{"formula": "interstitially incorporated Ru in amorphous Ta₃N₅", "case": "charge state +1, averaged over the lowest-energy site in each cell", "xc": "r²SCAN", "remark": "this method missed its lab check; a learned potential made the glass; charge or spin leaves the guest in some cells", "distance from Ru to its nearest neighbor [Å]": 2.04}
{"formula": "an extra Ru atom in amorphous La2Si2O7", "case": "charge +1, mean over cells' lowest sites", "xc": "r²SCAN", "remark": "this method missed its lab check; a learned potential made the glass", "distance from Ru to its nearest neighbor [Å]": 2.01}
{"formula": "an extra Ru atom in amorphous Al3O3N", "case": "charge +4, mean over cells' lowest sites", "xc": "r²SCAN", "remark": "this method missed its lab check; a learned potential made the glass", "distance from Ru to its nearest neighbor [Å]": 1.80}
{"formula": "interstitially incorporated Ru in amorphous LaAlO₃", "case": "charge state +1, averaged over the lowest-energy site in each cell", "xc": "r²SCAN", "remark": "this method missed its lab check; a learned potential made the glass", "distance from Ru to its nearest neighbor [Å]": 2.04}
{"formula": "extra Ru atom in amorphous fluorosilicate glass (SiOF) with 7% F", "case": "charge state -1, averaged over the lowest-energy site in each cell", "xc": "r²SCAN", "remark": "this method missed its lab check; the glass is a bond-switching model", "distance from Ru to its nearest neighbor [Å]": 1.97}
{"formula": "Co", "sg": "P6₃/mmc", "case": "Ru_Co at a basal <a>-type edge dislocation, Burgers vector b = 1/3⟨11-20⟩, dislocation line ∥ ⟨1-100⟩, glide plane (0001), defect spacing along the line 8.7 Å", "xc": "RPBE", "dNN(Ru) at the dislocation core [Å]": 2.5, "q_Löwdin(Ru) at the dislocation core [e]": -0.22, "m_Hirshfeld(Ru) at the dislocation core [μ_B]": 0.79, "distance r from the core center, most stable site [Å]": 4.3, "percentage excess in Voronoi volume at its preferred site in the pristine core [%]": 6.7}
{"formula": "an extra Ru atom in hydrogenated amorphous silicon nitride (SiN:H) with 20% H", "case": "charge +3, mean over cells' lowest sites", "xc": "r²SCAN", "remark": "this method missed its lab check; the glass is a bond-switching model; charge or spin leaves the guest in some cells; an electronic state is unsure; the guest binds to a flaw of the glass in some cells", "distance from Ru to its nearest neighbor [Å]": 1.85}
{"formula": "an extra Ru atom in amorphous HfSiO4", "case": "charge +2, mean over cells' lowest sites", "xc": "r²SCAN", "remark": "this method missed its lab check; a learned potential made the glass", "distance from Ru to its nearest neighbor [Å]": 2.05}
{"formula": "Ru interstitial in a-SiBCN with 8% H", "case": "charge state +1, averaged over the lowest-energy site in each cell", "xc": "r²SCAN", "remark": "this method missed its lab check; the glass is a bond-switching model; the guest binds to a flaw of the glass in some cells; charge or spin leaves the guest in some cells", "distance from Ru to its nearest neighbor [Å]": 2.04}
{"formula": "W", "sg": "Im3̄m", "case": "W-site Ru impurity at the edge dislocation (b = 1/2⟨111⟩), b = 1/2⟨111⟩, line direction ⟨112⟩, slip plane (110), defect spacing of 7.7 Å along the line", "xc": "GGA-PBEsol", "dNN(Ru) at the dislocation core [Å]": 2.47, "q_Löwdin(Ru) at the dislocation core [e]": 0.15, "distance r from the core center, most stable site [Å]": 1.0, "percentage excess in Voronoi volume at its preferred site in the pristine core [%]": -2.8}
{"formula": "Ta", "sg": "Im3̄m", "case": "Ta-site Ru impurity at the edge dislocation (b = 1/2⟨111⟩), b = 1/2⟨111⟩, line direction ⟨112⟩, slip plane (110), defect spacing of 8.0 Å along the line", "xc": "GGA-PBEsol", "bulk value of the shortest Ru bond length [Å]": 2.78, "Lowdin charge of Ru, bulk [e]": 0.18}
{"formula": "interstitial ruthenium impurity in amorphous hydrogenated silicon-rich nitride (SiN:H, 13% H)", "case": "charge state -1, averaged over the lowest-energy site in each cell", "xc": "r²SCAN", "remark": "this method missed its lab check; the glass is a bond-switching model", "distance from Ru to its nearest neighbor [Å]": 1.66}
{"formula": "an extra Ru atom in amorphous Zr2Al2O7", "case": "charge +3, mean over cells' lowest sites", "xc": "r²SCAN", "remark": "this method missed its lab check; a learned potential made the glass", "distance from Ru to its nearest neighbor [Å]": 1.96}
{"formula": "interstitially incorporated Ru in amorphous La₂O₃", "case": "charge state +2, averaged over the lowest-energy site in each cell", "xc": "r²SCAN", "remark": "this method missed its lab check; a learned potential made the glass", "distance from Ru to its nearest neighbor [Å]": 1.95}
{"formula": "an extra Ru atom in organosilicate glass (SiCOH) with one methyl group to each Si", "case": "charge -1, mean over cells' lowest sites", "xc": "r²SCAN", "remark": "this method missed its lab check; the glass is a bond-switching model", "distance from Ru to its nearest neighbor [Å]": 1.59}
{"formula": "an extra Ru atom in amorphous Ga2O3", "case": "charge +2, mean over cells' lowest sites", "xc": "r²SCAN", "remark": "this method missed its lab check; a learned potential made the glass; charge or spin leaves the guest in some cells; an electronic state is unsure", "distance from Ru to its nearest neighbor [Å]": 1.98}
{"formula": "an extra Ru atom in amorphous GeSe2", "case": "charge +1, mean over cells' lowest sites", "xc": "r²SCAN", "remark": "this method missed its lab check; a learned potential made the glass; the guest binds to a flaw of the glass in some cells; an electronic state is unsure", "distance from Ru to its nearest neighbor [Å]": 2.37}